First-principles data

We ran r2SCAN+rVV10 on Ba3Ni2C6 (R-3m, rhombohedral) and found that its largest atomic moment is 0.27 μB, its magnetisation is 0.00 T, its size of the spin polarisation at Fermi level is 0.00 % and its lead of parallel spins over the best other order is -17.4 meV per magnetic atom.
When Ba7LaTa15TcO48 (P3, trigonal) is calculated with PBE0, the calculated band gap is 4.56 eV.
When Ra2Pt (P-3m1) is calculated with r2SCAN+rVV10, the magnetic moment is 0.00 μB/atom.
When NiZnAs (F-43m, cubic) is calculated with DFT-r2SCAN, the density is 7.47 g/cm³, the energy above competing phases is 8 meV/atom, the cohesive energy is 3.25 eV/atom and the states at Fermi level is 0.45 per eV per atom.
When MgAg2 (P-3m1, trigonal) (no spin) is calculated with DFT-r2SCAN, the formation energy is -0.05 eV/atom.
We ran DFT-r2SCAN on Co3Ni2Al5 (R-3m, rhombohedral) and found that its magnetic moment is 0.28 μB/atom.
We ran DFT-r2SCAN on Sr2Nb6OF16 (I4/m, tetragonal) and found that its formation energy is -3.13 eV/atom.
We ran DFT-r2SCAN on the TiRe2FeAl2 (001) surface (C2/m, monoclinic) and found that its work function is 4.55 eV.
We ran DFT-r2SCAN on HgZnSi2As4 (I-4) and found that its electronic permittivity by r2SCAN is 12.98.
We ran r2SCAN+rVV10 on a neutral missing Ge atom (v_Ge) in Bi2Ge3Se6 (R3m, rhombohedral) (Ge-rich) and found that its formation energy is -0.04 eV.
We ran r2SCAN+rVV10 on Eu4As2O (I4/mmm, tetragonal) and found that its shear modulus is 36 GPa and its Young's modulus is 90 GPa.
When NaCuTe (I41md) is calculated with DD-r2SCANH with spin-orbit coupling, the excess of the least direct gap over the band gap by DD-r2SCANH is 0.09 eV.
When P2O3 (P21, monoclinic) is calculated with DD-RSH-CAM, the calculated excess of the least direct gap over the band gap by DD-RSH-CAM is 0.00 eV.
When AgCuZnSnO4 (I-4) is calculated with r2SCAN+rVV10, the magnetic moment is 0.00 μB/atom.
When KTbCl4 (P4/nbm, tetragonal) is calculated with r2SCAN+rVV10 (remark: or more), the hole mass in the heaviest direction is 50 mₑ.
When the Ca5Y4Ge10 (010) surface (Cmmm, orthorhombic) is calculated with DFT-PBEsol, the surface energy is 0.54 J/m2.